Computed values

Experimentally, LiTaO3 (R3c) has a band gap of 4.7 eV.
Task: estimate the DFT-HSE06 result for LiTaO3 (R3m).
Answer: calculated band gap 4.59 eV

Task: estimate the DFT-r2SCAN result for Zr2TiNbN (P4/mmm).
Answer: states at the Fermi level 0.61 per eV per atom

Q: What does DFT-r2SCAN give for Sc4NiPd2Zn (#166)?
A: The states at the Fermi level is 0.73 per eV per atom.

Q: What does DFT-HSE06 give for BaIr2BAs (#107)?
A: The calculated band gap with spin-orbit coupling is 0.00 eV.

Task: estimate the DFT-r2SCAN result for AgBi2PdO6 (#146).
Answer: net spin moment (with spin-orbit coupling) 0.94 μB per formula unit

Q: What does r²SCAN+rVV10 give for PbSiH2F8 (C2/m)?
A: The electron mass (along b) is 1.1 m_e, the electron mass (along a) is 1.6 m_e and the electron mass (normal to the ab plane) is 39 m_e.

Task: estimate the r²SCAN+rVV10 result for C20H31N8O11V3Zn2 (#1).
Answer: distance to the next valence band 0.17 eV

Task: estimate the DFT-r2SCAN result for MgNi6Ge6 (#191).
Answer: interband ε2 (3 eV) 13 and interband ε2 (5 eV) 14

Q: What does r²SCAN+rVV10 give for In2Se3 (#12)?
A: The bulk over shear modulus is 1.63, the longitudinal sound speed is 3.62 km/s, the transverse sound speed is 2.11 km/s, the mean sound speed is 2.34 km/s, the Debye temperature is 235 K and the minimum lattice thermal conductivity is 0.50 W/(m K).

Task: estimate the DFT-r2SCAN result for LiTlPbF6 (#149).
Answer: electron density of states mass 0.93 m_e, effective density of conduction states at 300 K 2.3e+19 per cm³, distance to the next conduction band 3.58 eV, hole mass 1.4 m_e, hole density of states mass 2.1 m_e and effective density of valence states at 300 K 7.6e+19 per cm³

Task: estimate the DFT-r2SCAN result for MgPtAg (#12).
Answer: mean Bader charge (Mg) 1.61 e, mean Bader charge (Pt) -1.45 e and mean Bader charge (Ag) -0.16 e

Q: What does DFT-HSE06 give for ZnVP2O7 (#2)?
A: The sizes of the largest moments within atomic spheres (V) is 2.27 μB.